Computed values

Formula & Symmetry & Case & Method & Remark & Result \\
\hline
gallium monoarsenide (GaAs) & - & complex of a gallium-on-arsenic antisite defect and a magnesium atom occupying a gallium lattice site, charge -1, atom: Mg with 3 As at 2.52 to 2.53 Å and 1 Ga at 2.93 Å, part of the defect & r2SCAN ΔSCF & such values missed their lab check, which had only other elements; one k-point can split like atoms by about 0.3 eV; the frozen core may make Mg's shifts 10 to 20% too large & Mg 2p binding energy minus that of magnesium substituting for gallium in charge state -1 0.71 eV; Mg 2p initial-state CLS vs. Mg_Ga (q = -1) 0.81 eV; final-state relaxation contribution to the Mg 2p BE shift (reference: Mg on the Ga sublattice at charge -1) -0.10 eV \\
4H-carborundum & - & complex of a fluorine atom occupying a carbon lattice site and a magnesium atom occupying a silicon lattice site, 4H polytype, charge +1, on the Si site with 4 C at 1.88 to 1.89 Å and the C site with 4 Si at 1.88 to 1.90 Å, atom: Mg with 3 C at 2.05 to 2.07 Å and 1 F at 2.06 Å, part of the defect & r2SCAN ΔSCF & such values missed their lab check, which had only other elements; the frozen core may make Mg's shifts 10 to 20% too large & Mg 2p binding energy minus that of magnesium substituting for silicon in charge state -2 2.18 eV; Mg 2p initial-state CLS vs. Mg_Si (q = -2) 2.01 eV; final-state relaxation contribution to the Mg 2p BE shift (reference: Mg on the Si sublattice at charge -2) 0.17 eV \\
β-Ga2O3 & C2/m & Mg on Ga's site next to S on O's site, charge +1, on the Ga site with 6 O at 1.94 to 2.07 Å and the O site with 3 Ga at 1.84 to 1.94 Å, atom: Mg with 5 O at 1.97 to 2.11 Å and 1 S at 2.68 Å, part of the defect & HSE06 ΔSCF on r2SCAN geometries & such values missed their lab check, which had only other elements; the frozen core may make Mg's shifts 10 to 20% too large & Mg 2p binding energy minus that of magnesium substituting for gallium in charge state -1 1.04 eV \\